| formula | system | method | remark | electronic density of states D(EF) in cation layer 1 [per eV per cation] | electronic density of states D(EF) in cation layer 2 [per eV per cation] | electronic density of states D(EF) in cation layer 3 [per eV per cation] | electronic density of states D(EF) in cation layer 4 [per eV per cation] | electronic density of states D(EF) in cation layer 5 [per eV per cation] | electronic density of states D(EF) in cation layer 6 [per eV per cation] |
|---|---|---|---|---|---|---|---|---|---|
| a shorted capacitor of wurtzite Al0.67Sc0.33N (0001) between Mo(110) electrodes | 8 cation planes thick, ordered alloy with zigzag chains of the rarer cation, bcc Mo strained to fit the film, abrupt single-domain model, with 1/3 H added for each outermost cation at its top interface, polarized away from the top interface, planes counted from the interface that the polarization points away from | r2SCAN+rVV10 | not checked against measurements | 0.029 | 0.0032 | 0.00037 | 8.1e-05 | 0.00025 | 0.0012 |
| shorted metal-insulator-metal capacitor with WSi2(110) electrodes and a wurtzite Al0.86B0.14N(0001) dielectric | 8 cation planes thick, ordered alloy with zigzag chains of the rarer cation, tetragonal WSi2 strained to fit the film, single domain, planes counted from the interface that the polarization points away from | r2SCAN+rVV10 | not checked against measurements; an interface reacted | 0.0088 | 0.00098 | 9.1e-05 | 1.2e-05 | 3.1e-05 | 0.00038 |
| zero-bias junction of FE Hf0.5Zr0.5O2(001) (Pca2_1) with Ti-terminated TiN(111) on both sides | 8 cation planes thick, ordered alloy, rock-salt TiN strained to fit the film, abrupt single-domain model, polarization counted from cubic fluorite, with Hf in place of all the outermost cations at its top interface, polarized away from the top interface, planes counted from the interface that the polarization points away from | r2SCAN+rVV10 | not checked against measurements; the film became distorted at an interface | 0.20 | 0.013 | 0.0016 | 0.00036 | 0.0016 | 0.019 |
| short-circuited SrRuO3/PbTiO3/SrRuO3 (001) capacitor with a tetragonal P4mm film and RuO2-terminated electrodes | 17 cation planes thick, ending in PbO, cubic perovskite SrRuO3 strained to fit the film, abrupt single-domain model, with La in place of all the outermost cations at its top interface, polarized away from the top interface, reached by spontaneous reversal from the opposite polarity, planes counted from the interface that the polarization points away from | r2SCAN+rVV10 | not checked against measurements | 0.10 | 0.0091 | 0.00072 | 0.00015 | 1.4e-05 | 6.2e-06 |
| polar orthorhombic Hf0.5Zr0.5O2(001) thin film (space group Pca2_1) with silicon-terminated CoSi2(001) top and bottom electrodes shorted together | 8 cation planes thick, ordered alloy, fluorite-type CoSi2 strained to fit the film, abrupt single-domain model, polarization counted from cubic fluorite, with 1/2 O added for each outermost cation at its top interface, polarized toward the top interface, planes counted from the interface that the polarization points away from | r2SCAN+rVV10 | not checked against measurements; the electrode is strained by up to 5.1% | 0.064 | 0.0066 | 0.00026 | 2.1e-05 | 3.1e-05 | 0.00036 |